Relaxed structures from a DFT study of interstitial H near the interface of Al2O3 on cation-terminated In0.5Ga0.5As(001)

They can include metastable forms and reference structures, such as a clean host or a free molecule. Learned potentials proposed many of the starting structures, and made any amorphous part.

A periodic cell (Al58As48Ga28H3In28O98, net moment 1 μB), relaxed in r2SCAN:
263
Lattice="11.849 0 0 0 11.7451 0 0.4268 0.5867 31.418" pbc="T T T"
In 0.476 0.115 0.071
Ga 9.139 3.121 0.099
O 7.944 10.622 0.106
Ga 2.67 3.417 0.327
In 11.421 6.571 0.304
In 6.157 0.024 0.432
Ga 2.916 9.123 0.829
Ga 8.975 9.274 0.914
As 7.615 1.839 1.633
As 4.282 4.899 1.573
As 10.221 4.713 1.695
As 7.462 7.531 1.744
As 1.666 1.697 1.824
As 1.505 7.496 1.856
As 10.542 10.818 1.899
As 4.416 10.616 1.971
In 5.865 3.351 3.01
In 11.88 3.235 3.146
Ga 8.979 0.392 3.223
Ga 8.82 6.137 3.228
Ga 3.002 6.096 3.273
In 5.997 8.999 3.323
In 0.059 9.157 3.337
Ga 2.998 0.361 3.37
As 4.448 1.837 4.688
As 10.276 1.857 4.722
As 1.616 4.65 4.715
As 7.486 4.654 4.676
As 10.267 7.602 4.681
As 7.61 10.59 4.667
As 4.298 7.63 4.753
As 1.684 10.577 4.802
In 6.006 0.305 6.141
Ga 8.937 9.104 6.141
In 11.872 0.336 6.161
Ga 3.021 3.227 6.165
Ga 8.889 3.261 6.177
In 5.948 6.161 6.163
In 11.884 6.162 6.159
Ga 3.017 9.111 6.25
As 1.654 1.77 7.644
As 10.279 4.707 7.644
As 7.562 7.646 7.624
As 10.296 10.57 7.625
As 7.573 1.764 7.662
As 4.367 4.692 7.651
As 1.63 7.626 7.662
As 4.406 10.597 7.655
Ga 3.018 0.301 9.101
Ga 8.947 0.286 9.1
In 5.976 3.24 9.118
In 11.891 3.235 9.102
Ga 3.009 6.158 9.097
Ga 8.932 6.184 9.089
In 5.978 9.106 9.116
In 11.876 9.105 9.108
As 10.318 1.742 10.586
As 4.38 1.766 10.582
As 1.632 4.724 10.573
As 7.589 4.723 10.578
As 4.389 7.599 10.576
As 10.304 7.613 10.591
As 1.635 10.577 10.562
As 7.591 10.561 10.584
In 6.025 0.328 12.033
Ga 3.002 3.253 11.999
Ga 8.967 3.252 12.015
Ga 2.981 9.065 11.973
Ga 8.933 9.067 12.037
In 11.909 0.277 12.078
In 6.014 6.176 12.08
In 11.909 6.169 12.09
As 4.376 10.526 13.369
As 1.637 1.837 13.492
As 7.614 1.832 13.503
As 4.388 4.678 13.492
As 10.288 10.508 13.512
As 10.339 4.659 13.561
As 7.628 7.61 13.592
As 1.645 7.668 13.56
Ga 3.053 0.29 14.753
Ga 8.978 0.319 14.903
Ga 3.037 6.145 14.931
In 5.966 9.161 14.906
In 5.952 3.22 15.002
In 11.917 3.23 15.107
Ga 8.991 6.082 15.065
In 11.788 9.018 15.067
As 1.592 10.721 16.221
As 4.491 1.492 16.334
As 7.455 10.779 16.321
As 4.475 7.583 16.391
As 10.365 1.6 16.518
As 7.622 4.559 16.536
As 1.77 4.717 16.486
As 10.36 7.452 16.683
Ga 2.874 9.068 17.418
Ga 8.75 9.126 17.509
Ga 3.08 2.93 17.635
In 6.394 6.464 17.794
In 0.432 0.505 18.037
Ga 8.869 2.851 18
O 1.514 7.997 18.164
In 6.078 0.414 18.266
In 0.466 6.191 18.264
O 7.366 8.177 18.398
O 1.653 2.13 18.61
O 7.854 1.512 18.924
O 4.34 3.359 18.974
H 9.624 3.739 19.028
O 2.791 10.023 19.105
O 8.751 10.166 19.151
O 4.333 0.716 19.604
O 3.426 6.084 19.589
Al 1.342 8.96 19.608
O 5.715 10.255 19.682
O 0.804 4.656 19.751
Al 4.603 4.864 19.812
O 6.095 5.849 19.807
Al 7.211 9.317 19.757
O 11.485 9.335 19.848
O 11.694 11.756 19.974
Al 1.199 2.983 20.081
Al 10.205 10.655 20.136
Al 4.034 10.797 20.136
O 11.826 6.99 20.498
Al 4.383 2.259 20.578
Al 8.053 1.47 20.733
O 11.499 2.515 20.791
O 6.3 2.206 20.902
O 2.284 8.335 20.979
O 9.606 0.499 21.107
O 2.643 2.989 21.118
Al 3.187 6.872 21.078
Al 0.566 5.55 21.226
O 7.224 8.234 21.201
Al 11.008 8.354 21.348
O 4.807 4.06 21.417
Al 6.241 6.731 21.369
O 8.609 3.095 21.497
O 9.608 9.586 21.471
Al 11.46 0.865 21.624
O 3.21 10.632 21.799
Al 10.349 3.302 21.919
Al 6.767 3.686 21.873
O 7.371 11.924 21.907
O 2.197 5.701 22.039
O 4.635 6.998 22.09
O 4.329 1.218 22.171
O 11.066 4.912 22.188
O 7.05 5.43 22.289
O 1.288 0.958 22.366
Al 3.159 4.142 22.465
O 9.875 7.379 22.477
Al 8.489 8.565 22.507
O 0.33 9.059 22.536
Al 2.147 9.284 22.474
Al 6.013 1.103 22.584
Al 8.997 11.456 22.792
Al 2.897 12.111 22.807
O 10.873 11.471 23.047
O 11.073 2.338 23.231
O 6.541 2.736 23.361
Al 10.416 6.019 23.433
O 1.716 3.764 23.649
O 2.84 8.169 23.678
O 8.513 9.93 23.704
Al 1.106 2.077 23.785
O 4.262 4.88 23.766
O 7.505 7.63 23.825
Al 11.796 10.239 23.818
O 8.877 1.166 23.913
Al 7.574 5.884 23.918
Al 3.789 6.666 23.968
O 1.766 10.423 24.031
O 9.135 5.067 24.158
O 6.213 0.478 24.344
O 2.849 1.283 24.348
O 11.831 6.365 24.42
H 5.829 7.68 24.418
Al 7.385 1.783 24.567
Al 1.253 5.122 24.755
Al 10.385 1.626 24.852
O 5.101 7.329 24.968
Al 8.109 8.894 25.143
Al 2.386 9.133 25.106
O 12.159 1.402 25.205
Al 5.193 4.438 25.19
O 6.9 4.86 25.154
O 11.028 9.534 25.228
O 2.66 6.01 25.308
O 9.474 7.497 25.497
O 6.356 9.571 25.484
Al 8.686 4.093 25.679
Al 11.426 7.758 25.673
O 10.342 3.304 25.758
Al 6.135 11.268 25.826
Al 3.725 1.412 25.874
O 4.766 2.894 25.942
O 7.89 2.527 26.03
O 1.247 8.319 26.163
O 9.796 12.192 26.214
O 1.112 4.316 26.322
O 3.596 9.162 26.329
Al 5.296 8.512 26.523
O 4.639 11.811 26.55
O 8.647 9.641 26.703
Al 10.318 10.468 26.707
Al 0.789 1.008 26.828
O 4.677 5.262 26.785
Al 2.71 5.145 27.032
Al 9.422 6.637 27.043
O 11.193 6.591 27.043
O 6.788 7.407 27.018
O 2.441 1.487 27.112
Al 11.504 3.635 27.091
O 12.132 11.136 27.066
O 8.848 4.996 27.198
O 6.997 12.059 27.186
Al 8.541 1.211 27.319
Al 2.532 8.17 27.528
Al 4.947 3.611 27.71
O 11.615 2.036 27.846
Al 5.821 6.208 27.961
O 1.978 6.492 28.005
O 4.31 7.572 27.993
Al 7.715 8.741 28.017
O 3.204 3.824 28.165
O 5.984 9.487 28.18
O 10.815 9.451 28.248
O 6.433 4.5 28.34
Al 5.437 12.119 28.334
O 4.958 2.084 28.517
O 8.978 2.578 28.452
Al 12.151 6.208 28.459
O 8.943 7.408 28.49
Al 8.177 4.127 28.653
O 11.805 4.486 28.673
O 1.93 9.5 28.708
Al 12.202 10.417 28.657
Al 3.115 1.957 28.763
O 9.288 11.976 28.772
O 3.738 11.873 29.107
Al 10.564 1.427 29.199
Al 5.168 8.416 29.345
Al 10.017 8.442 29.502
O 8.368 9.44 29.519
O 6.099 6.955 29.644
O 11.478 7.187 29.693
Al 3.039 10.452 29.733
O 11.765 11.784 29.725
Al 8.138 11.122 29.784
O 6.522 11.873 29.785
O 1.759 2.145 29.895
Al 0.666 3.536 30.042
O 8.543 4.658 30.287
O 4.16 9.265 30.474
O 10.939 2.654 30.563
H 4.106 3.344 30.739
O 1.481 4.688 31.07
O 10.436 8.798 31.209
O 2.179 10.778 31.222
In 6.998 6.084 31.398

A periodic cell (Al58As48Ga28H3In28O98, net moment 1 μB), relaxed in r2SCAN:
263
Lattice="11.849 0 0 0 11.7451 0 0.4268 0.5867 31.418" pbc="T T T"
In 6.597 5.559 0.009
O 7.99 10.648 0.048
In 0.443 0.098 0.076
Ga 9.138 3.119 0.121
Ga 2.671 3.403 0.329
In 6.205 0.063 0.437
In 11.412 6.588 0.356
Ga 2.922 9.171 0.864
Ga 8.973 9.293 0.917
As 4.283 4.91 1.558
As 7.633 1.856 1.673
As 10.219 4.716 1.717
As 1.651 1.697 1.825
As 7.458 7.569 1.774
As 1.516 7.522 1.873
As 10.536 10.823 1.919
As 4.432 10.673 1.977
In 5.862 3.377 3.015
In 11.887 3.244 3.16
Ga 8.822 6.16 3.244
Ga 8.986 0.405 3.253
Ga 3.007 6.104 3.27
In 5.982 9.036 3.34
Ga 3.004 0.395 3.38
In 0.065 9.17 3.357
As 4.452 1.866 4.699
As 10.286 1.872 4.739
As 1.622 4.666 4.72
As 7.486 4.673 4.683
As 10.27 7.619 4.696
As 7.611 10.607 4.685
As 4.296 7.644 4.755
As 1.694 10.599 4.806
In 6.006 0.328 6.151
In 11.882 0.35 6.173
Ga 3.025 3.249 6.176
Ga 8.891 3.278 6.184
In 5.951 6.182 6.168
In 11.891 6.176 6.166
Ga 8.939 9.12 6.155
Ga 3.018 9.126 6.254
As 10.283 4.723 7.648
As 7.565 7.661 7.631
As 10.301 10.586 7.631
As 1.661 1.788 7.651
As 7.576 1.783 7.668
As 4.372 4.713 7.656
As 1.633 7.643 7.667
As 4.408 10.613 7.657
Ga 3.022 0.317 9.105
Ga 8.952 0.304 9.102
In 5.979 3.259 9.123
In 11.894 3.251 9.106
Ga 3.013 6.177 9.1
Ga 8.937 6.199 9.093
In 5.981 9.124 9.118
In 11.88 9.12 9.112
As 4.384 1.783 10.583
As 10.322 1.758 10.587
As 1.637 4.741 10.571
As 7.594 4.738 10.58
As 4.394 7.615 10.576
As 10.31 7.627 10.592
As 1.638 10.593 10.563
As 7.597 10.577 10.581
In 6.032 0.345 12.028
Ga 3.007 3.271 11.997
Ga 8.971 3.268 12.016
Ga 2.984 9.079 11.969
Ga 8.939 9.083 12.034
In 11.912 0.294 12.078
In 6.019 6.192 12.081
In 11.917 6.184 12.09
As 4.381 10.54 13.356
As 7.619 1.845 13.499
As 1.639 1.856 13.486
As 4.394 4.694 13.491
As 10.294 10.522 13.508
As 10.345 4.675 13.556
As 7.637 7.626 13.586
As 1.652 7.682 13.557
Ga 3.059 0.306 14.736
Ga 8.981 0.331 14.897
Ga 3.044 6.162 14.931
In 5.969 9.175 14.891
In 5.954 3.231 14.997
In 11.922 3.249 15.105
Ga 9.004 6.102 15.06
In 11.791 9.026 15.063
As 1.6 10.733 16.198
As 4.496 1.496 16.318
As 7.459 10.783 16.311
As 4.491 7.603 16.386
As 10.366 1.614 16.507
As 7.633 4.572 16.52
As 1.77 4.74 16.482
As 10.371 7.467 16.683
Ga 2.894 9.098 17.404
Ga 8.756 9.137 17.511
Ga 3.079 2.94 17.603
In 6.42 6.483 17.775
In 0.43 0.504 18.013
Ga 8.877 2.871 17.989
In 6.098 0.423 18.249
O 1.539 8.03 18.152
In 0.491 6.22 18.279
O 7.398 8.175 18.427
O 1.643 2.137 18.569
O 7.858 1.537 18.916
O 4.362 3.359 18.922
H 9.636 3.751 19.019
O 2.799 10.081 19.088
O 8.742 10.203 19.136
O 3.402 6.053 19.486
O 4.379 0.724 19.604
Al 1.356 9.017 19.583
O 0.759 4.646 19.742
O 5.725 10.246 19.686
Al 4.61 4.871 19.756
O 6.11 5.852 19.783
Al 7.228 9.327 19.774
O 11.481 9.335 19.778
Al 1.185 2.979 20.045
O 11.695 11.757 19.959
Al 10.21 10.658 20.111
Al 4.059 10.808 20.133
Al 4.409 2.291 20.538
O 11.832 6.979 20.461
Al 8.05 1.522 20.723
O 11.505 2.511 20.794
O 6.315 2.266 20.901
O 2.32 8.354 20.924
Al 3.127 6.836 20.972
O 9.611 0.526 21.106
O 2.641 2.956 21.056
Al 0.508 5.529 21.227
O 7.209 8.252 21.243
Al 6.22 6.74 21.339
Al 11.031 8.353 21.3
O 4.789 4.078 21.355
O 9.62 9.563 21.414
O 8.608 3.143 21.489
Al 11.47 0.855 21.613
O 3.249 10.647 21.818
Al 10.345 3.3 21.917
Al 6.767 3.771 21.9
O 7.375 11.977 21.904
O 2.17 5.671 21.977
O 4.578 6.95 21.966
O 4.339 1.278 22.157
O 11.005 4.922 22.203
O 1.293 0.929 22.361
Al 3.131 4.094 22.405
O 6.969 5.528 22.387
O 0.392 9.101 22.412
O 9.952 7.423 22.493
Al 8.526 8.591 22.496
Al 2.201 9.267 22.457
Al 6.024 1.178 22.559
Al 9.015 11.553 22.786
Al 2.929 12.159 22.772
O 10.89 11.458 23.039
O 11.075 2.334 23.226
O 6.544 2.782 23.35
Al 10.333 6.015 23.477
O 1.688 3.721 23.583
O 2.919 8.098 23.619
O 4.223 4.759 23.695
O 8.56 10.037 23.679
Al 1.082 2.045 23.779
Al 3.881 6.571 23.781
Al 11.804 10.171 23.764
O 8.871 1.25 23.899
O 7.821 7.792 23.982
Al 7.288 6.103 24.097
O 1.756 10.279 24.1
O 8.975 5.182 24.199
O 6.207 0.532 24.333
O 2.821 1.263 24.345
O 11.835 6.282 24.423
H 6.695 9.539 24.449
Al 7.371 1.844 24.558
O 5.403 6.898 24.628
Al 1.281 5.065 24.708
Al 10.36 1.689 24.861
O 10.91 9.258 24.978
Al 2.415 8.944 25.093
Al 9.038 8.899 25.055
O 12.124 1.413 25.216
Al 5.107 4.551 25.22
O 2.695 5.954 25.243
O 6.078 9.664 25.196
O 6.848 4.828 25.26
O 9.658 7.325 25.648
O 10.296 3.362 25.748
Al 8.595 4.166 25.669
Al 11.523 7.611 25.725
Al 6.04 11.344 25.805
Al 3.666 1.45 25.887
Al 5.408 8.136 25.893
O 4.669 2.968 25.953
O 7.838 2.562 26.051
O 9.707 0.535 26.204
O 1.264 8.301 26.235
O 3.742 8.712 26.213
O 1.133 4.253 26.284
O 4.548 11.801 26.529
O 8.649 9.644 26.657
Al 0.719 0.997 26.837
O 4.605 5.326 26.864
Al 2.688 5.086 27.015
O 6.603 7.46 27.028
O 2.377 1.442 27.132
Al 11.495 3.661 27.069
O 11.295 6.439 27.127
O 11.958 11.147 27.096
Al 9.539 6.506 27.178
Al 10.075 10.74 27.171
O 6.95 12.051 27.151
Al 8.438 1.29 27.27
O 8.827 4.924 27.281
Al 2.644 8.066 27.611
Al 4.916 3.626 27.737
O 11.531 2.043 27.828
O 1.995 6.417 28.006
Al 7.646 8.733 27.995
Al 5.671 6.301 28.117
O 3.167 3.778 28.185
O 10.806 9.433 28.338
O 6.062 9.683 28.339
O 6.348 4.555 28.44
O 4.217 7.529 28.387
Al 5.432 12.062 28.36
O 4.95 2.052 28.464
O 8.912 7.399 28.472
O 8.841 2.479 28.572
Al 12.22 6.137 28.571
O 9.322 11.83 28.605
Al 8.088 4.096 28.717
O 11.835 4.423 28.694
O 1.984 9.515 28.668
Al 12.229 10.378 28.66
Al 3.107 1.93 28.762
O 3.746 11.868 29.134
Al 10.525 1.416 29.19
Al 5.236 8.546 29.41
Al 9.986 8.403 29.538
O 8.399 9.425 29.492
O 6.267 7.116 29.684
O 11.466 7.143 29.738
Al 8.105 11.091 29.746
O 11.731 11.769 29.712
Al 3.049 10.45 29.765
O 6.583 11.993 29.784
O 1.746 2.09 29.904
Al 0.667 3.482 30.059
O 8.537 4.651 30.318
O 10.915 2.619 30.568
O 4.21 9.36 30.566
H 4.102 3.313 30.744
O 1.479 4.659 31.06
O 10.409 8.763 31.244
O 2.134 10.761 31.224

A periodic cell (Al58As48Ga28H3In28O98, charge -1), relaxed in r2SCAN:
263
Lattice="11.849 0 0 0 11.7451 0 0.4268 0.5867 31.418" pbc="T T T"
In 0.474 0.131 0.046
In 6.539 5.626 0.016
Ga 9.109 3.144 0.105
O 7.87 10.588 0.12
Ga 2.654 3.327 0.242
In 11.46 6.592 0.27
In 6.146 0.07 0.454
Ga 8.981 9.277 0.829
Ga 2.92 9.186 0.854
As 4.393 4.75 1.523
As 7.661 1.818 1.664
As 10.268 4.72 1.672
As 7.544 7.472 1.745
As 1.687 1.676 1.83
As 1.565 7.479 1.832
As 10.553 10.787 1.872
As 4.436 10.643 2.011
In 0.06 3.226 3.128
In 5.936 3.277 3.08
Ga 9.035 0.37 3.223
Ga 3.122 6.096 3.193
Ga 8.895 6.087 3.246
In 6.013 8.971 3.28
In 0.089 9.127 3.307
Ga 3.019 0.359 3.397
As 1.705 4.646 4.638
As 7.649 10.547 4.627
As 4.475 1.808 4.724
As 10.321 1.843 4.719
As 7.534 4.638 4.697
As 4.352 7.603 4.738
As 10.311 7.583 4.677
As 1.696 10.554 4.792
In 6.049 0.25 6.136
In 0.108 6.134 6.12
Ga 8.972 9.082 6.135
In 11.902 0.316 6.169
Ga 3.052 3.227 6.163
Ga 8.934 3.234 6.187
In 5.99 6.143 6.177
Ga 3.039 9.089 6.23
As 7.603 1.734 7.647
As 1.684 1.762 7.632
As 4.396 4.68 7.649
As 10.336 4.691 7.619
As 1.663 7.607 7.646
As 7.597 7.636 7.622
As 4.432 10.563 7.641
As 10.318 10.551 7.618
Ga 3.046 0.283 9.091
Ga 8.97 0.265 9.104
In 6.003 3.211 9.113
In 11.919 3.214 9.11
Ga 3.035 6.143 9.1
Ga 8.977 6.166 9.075
In 6 9.084 9.124
In 11.902 9.082 9.101
As 1.655 10.564 10.544
As 4.402 1.745 10.571
As 10.338 1.724 10.579
As 1.655 4.712 10.567
As 7.617 4.707 10.552
As 4.409 7.579 10.573
As 10.333 7.592 10.581
As 7.608 10.548 10.578
In 6.043 0.311 12.043
Ga 3.022 3.235 11.997
Ga 8.984 3.239 12.016
Ga 2.995 9.049 11.971
Ga 8.952 9.048 12.032
In 11.928 0.259 12.081
In 6.036 6.149 12.079
In 11.928 6.147 12.102
As 4.385 10.51 13.357
As 1.645 1.832 13.48
As 7.627 1.825 13.496
As 4.406 4.654 13.485
As 10.303 10.489 13.497
As 10.351 4.641 13.56
As 7.643 7.596 13.573
As 1.658 7.656 13.554
Ga 3.064 0.284 14.745
Ga 8.986 0.298 14.899
Ga 3.042 6.118 14.933
In 5.984 9.152 14.901
In 5.96 3.2 15.023
In 11.929 3.218 15.129
Ga 9.002 6.074 15.071
In 11.79 8.998 15.076
As 1.595 10.712 16.193
As 4.498 1.463 16.327
As 7.448 10.783 16.309
As 4.498 7.556 16.362
As 10.376 1.568 16.509
As 7.639 4.549 16.534
As 1.768 4.716 16.497
As 10.36 7.443 16.681
Ga 2.89 9.042 17.369
Ga 8.75 9.133 17.504
Ga 3.084 2.906 17.633
In 6.41 6.453 17.807
Ga 8.883 2.81 18.013
In 0.44 0.467 18.058
O 1.504 8.008 18.112
In 6.078 0.406 18.317
In 0.479 6.194 18.319
O 7.367 8.182 18.388
O 1.632 2.119 18.57
O 7.869 1.484 18.92
O 4.355 3.326 18.929
H 9.654 3.716 19.008
O 2.829 10.008 19.022
O 8.751 10.187 19.114
O 3.403 6.016 19.484
O 4.319 0.711 19.568
Al 1.362 9.009 19.55
O 0.757 4.609 19.745
O 5.733 10.279 19.66
Al 4.599 4.821 19.785
O 6.09 5.824 19.788
Al 7.224 9.318 19.765
O 11.499 9.323 19.793
O 11.711 11.743 19.99
Al 1.193 2.945 20.069
Al 10.206 10.66 20.142
Al 4.01 10.801 20.128
O 11.743 6.909 20.422
Al 4.389 2.214 20.613
Al 8.025 1.474 20.757
O 11.519 2.476 20.81
O 6.3 2.217 20.857
O 2.226 8.272 20.9
Al 3.119 6.806 20.969
O 9.591 0.481 21.102
O 2.635 2.939 21.079
Al 0.483 5.496 21.231
O 7.204 8.218 21.19
Al 11.001 8.311 21.288
O 4.782 4.025 21.377
Al 6.218 6.714 21.355
O 9.599 9.511 21.378
O 8.604 3.09 21.493
Al 11.541 0.841 21.696
O 3.094 10.586 21.661
Al 10.339 3.253 21.929
Al 6.719 3.679 21.893
O 7.36 11.937 21.942
O 2.146 5.659 21.965
O 4.568 6.935 21.965
O 4.331 1.163 22.168
O 10.995 4.886 22.225
O 6.957 5.438 22.348
Al 3.098 4.077 22.437
O 9.899 7.367 22.446
Al 2.14 9.24 22.414
O 1.358 0.862 22.456
Al 8.515 8.553 22.487
O 0.318 9.003 22.485
Al 5.982 1.036 22.682
Al 9.003 11.519 22.806
O 10.872 11.425 23.017
Al 3.05 11.899 23.039
O 11.073 2.282 23.22
O 6.541 2.695 23.347
Al 10.323 6.02 23.469
O 1.63 3.765 23.591
O 2.889 8.113 23.603
O 4.187 4.77 23.691
O 8.592 9.969 23.656
Al 1.181 2.032 23.805
Al 3.824 6.583 23.789
O 7.626 7.696 23.831
Al 11.788 10.18 23.778
O 8.891 1.204 23.942
Al 7.328 5.988 24.024
O 1.72 10.328 24.023
H 4.096 10.934 23.952
O 8.992 5.173 24.226
O 6.27 0.497 24.429
O 2.835 1.407 24.409
O 11.79 6.362 24.427
Al 7.394 1.823 24.597
Al 1.222 5.108 24.718
O 5.298 6.816 24.731
Al 10.381 1.69 24.877
Al 2.489 9.075 25.047
Al 8.22 8.953 25.096
O 12.144 1.493 25.245
Al 5.073 4.695 25.237
O 6.841 4.807 25.247
O 11.037 9.551 25.236
O 2.666 5.947 25.251
O 6.419 9.559 25.421
O 9.503 7.562 25.539
Al 8.584 4.157 25.707
Al 11.47 7.784 25.684
O 10.281 3.372 25.767
Al 3.733 1.502 25.909
Al 5.443 8.174 25.872
Al 6.075 11.239 25.853
O 4.675 3.067 25.989
O 7.871 2.544 26.082
O 1.319 8.356 26.168
O 3.785 8.783 26.203
O 9.791 0.508 26.265
O 1.073 4.324 26.313
O 4.616 11.861 26.609
O 8.648 9.7 26.704
Al 10.33 10.514 26.692
Al 0.783 1.07 26.845
O 4.569 5.394 26.915
Al 2.657 5.133 27.011
O 11.19 6.604 27.045
Al 9.424 6.667 27.046
Al 11.459 3.675 27.077
O 6.607 7.487 27.084
O 12.131 11.194 27.058
O 2.431 1.515 27.162
O 6.982 12.053 27.223
O 8.784 5.049 27.255
Al 8.494 1.271 27.352
Al 2.641 8.129 27.556
Al 4.895 3.7 27.74
O 11.586 2.089 27.879
O 1.959 6.486 27.971
Al 7.675 8.84 28.032
Al 5.631 6.357 28.124
O 3.138 3.849 28.223
O 10.869 9.461 28.22
Al 12.154 6.226 28.436
O 4.197 7.594 28.406
Al 5.445 12.163 28.355
O 4.951 2.144 28.509
O 8.867 2.666 28.544
O 6.32 4.636 28.47
O 8.905 7.462 28.469
O 6.124 9.715 28.487
Al 0.398 10.442 28.616
Al 8.061 4.225 28.711
O 11.775 4.518 28.679
O 2 9.56 28.676
Al 3.116 1.994 28.78
O 9.253 12.049 28.818
Al 10.549 1.448 29.212
O 3.748 11.946 29.188
Al 5.221 8.578 29.441
Al 10.034 8.479 29.459
O 8.488 9.5 29.527
O 11.474 7.188 29.682
O 11.766 11.801 29.714
O 6.197 7.114 29.76
Al 3.056 10.501 29.76
Al 8.075 11.153 29.766
O 6.539 12.059 29.836
O 1.749 2.171 29.942
Al 0.647 3.561 30.016
O 8.349 4.749 30.438
O 10.906 2.699 30.575
O 4.202 9.4 30.593
H 4.139 3.286 30.701
O 1.484 4.681 31.079
O 10.481 8.798 31.193
O 2.147 10.789 31.244
